Simulation summary

surface reaction CH₃OH(ads) → CH₃(ads) + OH(ads) on PF₃-covered Ir(111) (2.9 PF₃ per nm²), 1.03 nm² cell by harmonic transition-state theory on optB88-vdW//rev-vdW-DF2 (remark: the same calculation in rev-vdW-DF2 missed its lab check on clean surfaces' barriers) => log10 of the forward rate coefficient in s⁻¹ at 200 °C -6.4, log10 of the forward rate coefficient in s⁻¹ at 300 °C -2.9, log10 of the forward rate coefficient in s⁻¹ at 400 °C -0.5, 300 °C reverse rate constant per site at unit coverages, log10(k/s⁻¹) -4.0, log10 of the reactive sticking coefficient at 300 °C, neglecting site blocking by the layer -12.7
the gas-phase silylation Ta((CH3)3CN)(N(CH3)2)3 + SiHCl3 → Ta((CH3)3CN)(N(CH3)2)2(SiCl3) + HN(CH3)2 by PBE0-D3(BJ) on a saddle from the learned potential OrbMol-v2 (remark: not checked against measurements; DFT didn't confirm this saddle) => relative electronic energy of the singlet TS for step 2 of 2 (separated reactants taken as zero) 28.6 kJ mol⁻¹